{"compound": "Tb2TiO5", "space_group": "Pnma", "method": "r2SCAN meta-GGA", "mean atoms-in-molecules (AIM) basin volume for Tb [Å3]": 13.8, "mean atoms-in-molecules (AIM) basin volume for Ti [Å3]": 7.6, "mean atoms-in-molecules (AIM) basin volume for O [Å3]": 14.6}
{"compound": "tetragonal Pd5TlSb", "space_group": "P4/mmm", "method": "r2SCAN meta-GGA", "mean atoms-in-molecules (AIM) basin volume for Pd [Å3]": 17.5, "mean atoms-in-molecules (AIM) basin volume for Tl [Å3]": 17.7, "mean atoms-in-molecules (AIM) basin volume for Sb [Å3]": 18.1}
{"compound": "Na2SrCaCl6", "space_group": "R3", "method": "r²SCAN+rVV10", "mean atoms-in-molecules (AIM) basin volume for Na [Å3]": 9.2, "mean atoms-in-molecules (AIM) basin volume for Sr [Å3]": 19.0, "mean atoms-in-molecules (AIM) basin volume for Ca [Å3]": 13.4, "mean atoms-in-molecules (AIM) basin volume for Cl [Å3]": 35.8}
{"compound": "orthorhombic PbIn4S7", "space_group": "Pmn21", "method": "r²SCAN+rVV10", "mean atoms-in-molecules (AIM) basin volume for Pb [Å3]": 32.2, "mean atoms-in-molecules (AIM) basin volume for In [Å3]": 18.3, "mean atoms-in-molecules (AIM) basin volume for S [Å3]": 31.2}
{"compound": "cubic RhAs3", "space_group": "Im-3", "method": "r2SCAN meta-GGA", "mean atoms-in-molecules (AIM) basin volume for Rh [Å3]": 17.1, "mean atoms-in-molecules (AIM) basin volume for As [Å3]": 19.7}
{"compound": "CaAl", "space_group": "Cmcm", "method": "r2SCAN meta-GGA", "mean atoms-in-molecules (AIM) basin volume for Ca [Å3]": 16.3, "mean atoms-in-molecules (AIM) basin volume for Al [Å3]": 35.2}
{"compound": "triclinic Rb2Sn4O7", "space_group": "P-1", "method": "r2SCAN meta-GGA", "mean atoms-in-molecules (AIM) basin volume for Rb [Å3]": 24.4, "mean atoms-in-molecules (AIM) basin volume for Sn [Å3]": 18.3, "mean atoms-in-molecules (AIM) basin volume for O [Å3]": 15.3}
{"compound": "trigonal TiVSnC", "space_group": "P-3m1", "method": "r2SCAN meta-GGA", "mean atoms-in-molecules (AIM) basin volume for Ti [Å3]": 9.8, "mean atoms-in-molecules (AIM) basin volume for V [Å3]": 9.7, "mean atoms-in-molecules (AIM) basin volume for Sn [Å3]": 24.4, "mean atoms-in-molecules (AIM) basin volume for C [Å3]": 12.7}
{"compound": "rhombohedral Tl6WCl12", "space_group": "R-3", "method": "r²SCAN+rVV10", "mean atoms-in-molecules (AIM) basin volume for Tl [Å3]": 31.3, "mean atoms-in-molecules (AIM) basin volume for W [Å3]": 11.3, "mean atoms-in-molecules (AIM) basin volume for Cl [Å3]": 30.3}
{"compound": "tetragonal LaSc4", "space_group": "I4/m", "method": "r2SCAN meta-GGA", "mean atoms-in-molecules (AIM) basin volume for La [Å3]": 34.0, "mean atoms-in-molecules (AIM) basin volume for Sc [Å3]": 23.9}
{"compound": "tetragonal HgCoCl4", "space_group": "P-42c", "method": "r²SCAN+U+rVV10", "mean atoms-in-molecules (AIM) basin volume for Hg [Å3]": 24.4, "mean atoms-in-molecules (AIM) basin volume for Co [Å3]": 12.8, "mean atoms-in-molecules (AIM) basin volume for Cl [Å3]": 30.6}
{"compound": "orthorhombic KLiAg2I4", "space_group": "I222", "method": "r²SCAN+rVV10", "mean atoms-in-molecules (AIM) basin volume for K [Å3]": 22.6, "mean atoms-in-molecules (AIM) basin volume for Li [Å3]": 4.0, "mean atoms-in-molecules (AIM) basin volume for Ag [Å3]": 23.9, "mean atoms-in-molecules (AIM) basin volume for I [Å3]": 48.1}
{"compound": "tetragonal Mg5ZnSn", "space_group": "P4/mmm", "method": "r2SCAN meta-GGA", "mean atoms-in-molecules (AIM) basin volume for Mg [Å3]": 8.7, "mean atoms-in-molecules (AIM) basin volume for Zn [Å3]": 52.9, "mean atoms-in-molecules (AIM) basin volume for Sn [Å3]": 55.8}
{"compound": "tetragonal Sc2MgAl", "space_group": "P4/mmm", "method": "r2SCAN meta-GGA", "mean atoms-in-molecules (AIM) basin volume for Sc [Å3]": 15.5, "mean atoms-in-molecules (AIM) basin volume for Mg [Å3]": 25.8, "mean atoms-in-molecules (AIM) basin volume for Al [Å3]": 28.5}
{"compound": "orthorhombic MnPd3Al", "space_group": "Cmcm", "method": "r2SCAN meta-GGA", "mean atoms-in-molecules (AIM) basin volume for Mn [Å3]": 10.5, "mean atoms-in-molecules (AIM) basin volume for Pd [Å3]": 18.6, "mean atoms-in-molecules (AIM) basin volume for Al [Å3]": 6.8}
{"compound": "monoclinic K2Cr2PuS6", "space_group": "C2/m", "method": "r2SCAN meta-GGA", "mean atoms-in-molecules (AIM) basin volume for K [Å3]": 21.7, "mean atoms-in-molecules (AIM) basin volume for Cr [Å3]": 10.0, "mean atoms-in-molecules (AIM) basin volume for Pu [Å3]": 18.7, "mean atoms-in-molecules (AIM) basin volume for S [Å3]": 28.7}
{"compound": "monoclinic CoNi3Si4", "space_group": "Pm", "method": "r2SCAN meta-GGA", "mean atoms-in-molecules (AIM) basin volume for Co [Å3]": 12.0, "mean atoms-in-molecules (AIM) basin volume for Ni [Å3]": 12.0, "mean atoms-in-molecules (AIM) basin volume for Si [Å3]": 11.6}
{"compound": "orthorhombic Fe6AlGe", "space_group": "Cmmm", "method": "r2SCAN meta-GGA", "mean atoms-in-molecules (AIM) basin volume for Fe [Å3]": 12.5, "mean atoms-in-molecules (AIM) basin volume for Al [Å3]": 7.6, "mean atoms-in-molecules (AIM) basin volume for Ge [Å3]": 14.9}
{"compound": "orthorhombic Y2RhPdGa4", "space_group": "Amm2", "method": "r2SCAN meta-GGA", "mean atoms-in-molecules (AIM) basin volume for Y [Å3]": 15.3, "mean atoms-in-molecules (AIM) basin volume for Rh [Å3]": 22.0, "mean atoms-in-molecules (AIM) basin volume for Pd [Å3]": 21.5, "mean atoms-in-molecules (AIM) basin volume for Ga [Å3]": 17.9}
{"compound": "monoclinic Ca3Ag7Ge4", "space_group": "C2/m", "method": "r2SCAN meta-GGA", "mean atoms-in-molecules (AIM) basin volume for Ca [Å3]": 14.2, "mean atoms-in-molecules (AIM) basin volume for Ag [Å3]": 21.5, "mean atoms-in-molecules (AIM) basin volume for Ge [Å3]": 22.7}
{"compound": "monoclinic CsCdMnCl5", "space_group": "C2/c", "method": "r²SCAN+U+rVV10", "mean atoms-in-molecules (AIM) basin volume for Cs [Å3]": 37.2, "mean atoms-in-molecules (AIM) basin volume for Cd [Å3]": 16.2, "mean atoms-in-molecules (AIM) basin volume for Mn [Å3]": 14.2, "mean atoms-in-molecules (AIM) basin volume for Cl [Å3]": 33.5}
{"compound": "Mn2HfTe4", "space_group": "C2/m", "method": "r²SCAN+rVV10", "mean atoms-in-molecules (AIM) basin volume for Mn [Å3]": 13.8, "mean atoms-in-molecules (AIM) basin volume for Hf [Å3]": 15.0, "mean atoms-in-molecules (AIM) basin volume for Te [Å3]": 36.4}
{"compound": "Sc6As3PS2", "space_group": "C2/m", "method": "r2SCAN meta-GGA", "mean atoms-in-molecules (AIM) basin volume for Sc [Å3]": 10.8, "mean atoms-in-molecules (AIM) basin volume for As [Å3]": 28.9, "mean atoms-in-molecules (AIM) basin volume for P [Å3]": 27.7, "mean atoms-in-molecules (AIM) basin volume for S [Å3]": 26.0}
{"compound": "monoclinic C7H8O4", "space_group": "P21/c", "method": "r²SCAN+rVV10", "mean atoms-in-molecules (AIM) basin volume for C [Å3]": 7.2, "mean atoms-in-molecules (AIM) basin volume for H [Å3]": 6.6, "mean atoms-in-molecules (AIM) basin volume for O [Å3]": 15.6}
{"compound": "orthorhombic BaPtBiAs", "space_group": "Cmcm", "method": "r²SCAN+rVV10", "mean atoms-in-molecules (AIM) basin volume for Ba [Å3]": 26.9, "mean atoms-in-molecules (AIM) basin volume for Pt [Å3]": 26.2, "mean atoms-in-molecules (AIM) basin volume for Bi [Å3]": 25.4, "mean atoms-in-molecules (AIM) basin volume for As [Å3]": 27.4}
{"compound": "orthorhombic FeZn5", "space_group": "Cmmm", "method": "r2SCAN meta-GGA", "mean atoms-in-molecules (AIM) basin volume for Fe [Å3]": 13.0, "mean atoms-in-molecules (AIM) basin volume for Zn [Å3]": 13.5}
{"compound": "SmTl", "space_group": "Pm-3m", "method": "r2SCAN meta-GGA", "mean atoms-in-molecules (AIM) basin volume for Sm [Å3]": 22.2, "mean atoms-in-molecules (AIM) basin volume for Tl [Å3]": 34.1}
{"compound": "monoclinic SrGaWO5", "space_group": "C2/c", "method": "r²SCAN+U", "mean atoms-in-molecules (AIM) basin volume for Sr [Å3]": 17.0, "mean atoms-in-molecules (AIM) basin volume for Ga [Å3]": 9.0, "mean atoms-in-molecules (AIM) basin volume for W [Å3]": 9.6, "mean atoms-in-molecules (AIM) basin volume for O [Å3]": 14.6}
{"compound": "CrPt4CuGa2", "space_group": "P4/mmm", "method": "r2SCAN meta-GGA", "mean atoms-in-molecules (AIM) basin volume for Cr [Å3]": 9.8, "mean atoms-in-molecules (AIM) basin volume for Pt [Å3]": 18.2, "mean atoms-in-molecules (AIM) basin volume for Cu [Å3]": 10.3, "mean atoms-in-molecules (AIM) basin volume for Ga [Å3]": 10.8}
{"compound": "hexagonal Sc3Zr2Si3", "space_group": "P63/mcm", "method": "r2SCAN meta-GGA", "mean atoms-in-molecules (AIM) basin volume for Sc [Å3]": 13.5, "mean atoms-in-molecules (AIM) basin volume for Zr [Å3]": 15.5, "mean atoms-in-molecules (AIM) basin volume for Si [Å3]": 27.7}
{"compound": "triclinic Ta2Mo13", "space_group": "P-1", "method": "r2SCAN meta-GGA", "mean atoms-in-molecules (AIM) basin volume for Ta [Å3]": 15.0, "mean atoms-in-molecules (AIM) basin volume for Mo [Å3]": 16.1}
{"compound": "triclinic C13H12BF2N3", "space_group": "P-1", "method": "r²SCAN+rVV10", "mean atoms-in-molecules (AIM) basin volume for C [Å3]": 10.3, "mean atoms-in-molecules (AIM) basin volume for H [Å3]": 6.1, "mean atoms-in-molecules (AIM) basin volume for B [Å3]": 1.2, "mean atoms-in-molecules (AIM) basin volume for N [Å3]": 12.5, "mean atoms-in-molecules (AIM) basin volume for F [Å3]": 15.5}